Computed values

[r²SCAN + T-matrix and Boltzmann transport] 4H-CSi, rhodium-on-carbon substitution, 4H crystal with 1E20 cm-3 defects of charge -1, Rh sitting off the k-type C lattice site, carrier-phonon scattering omitted (remark: this method missed its lab check on dopants that give free carriers; the defect's scattering is probably a little low): average rate of phonon scattering by defects at 2 THz = 1.4 ns⁻¹, average rate of phonon scattering by defects at 3 THz = 14 ns⁻¹, average rate of phonon scattering by defects at 4 THz = 230 ns⁻¹, average rate of phonon scattering by defects at 6 THz = 150 ns⁻¹, average rate of phonon scattering by defects at 8 THz = 120 ns⁻¹, average rate of phonon scattering by defects at 12 THz = 140 ns⁻¹
[HSE06 (partly with r²SCAN force constants) + T-matrix and Boltzmann transport] GaInO₄Zn in R3m, No. 160, magnesium-on-zinc substitution, modeled as ordered, uncharged defects at 1E20/cm³ (remark: the same calculation in r2SCAN missed its lab check; the real, disordered material conducts heat much less well): average rate of phonon scattering by defects at 1 THz = 0.041 ns⁻¹, average rate of phonon scattering by defects at 1.5 THz = 0.26 ns⁻¹, average rate of phonon scattering by defects at 2 THz = 0.76 ns⁻¹
[r²SCAN + T-matrix and Boltzmann transport] beta-Ga₂O₃, iridium-on-gallium substitution, octahedral Ga position, charge q = 0, defect density 1e20 cm⁻³ (remark: this method missed its lab check; the longest shear waves are probably too slow): average rate of phonon scattering by defects at 1 THz = 0.37 ns⁻¹
[PBEsol (partly with r²SCAN force constants) + T-matrix and Boltzmann transport] zinc-blende BP in F-43m, interstitial As, charge +1, no free-carrier scattering, 1e20 defects/cm³ (remark: the same calculation in r2SCAN missed its lab check on dopants that give free carriers; from a small supercell, whose images affect the defect strongly): average rate of phonon scattering by defects at 1.5 THz = 0.59 ns⁻¹, average rate of phonon scattering by defects at 2 THz = 2.7 ns⁻¹, average rate of phonon scattering by defects at 3 THz = 160 ns⁻¹, average rate of phonon scattering by defects at 4 THz = 320 ns⁻¹, average rate of phonon scattering by defects at 6 THz = 150 ns⁻¹, average rate of phonon scattering by defects at 8 THz = 130 ns⁻¹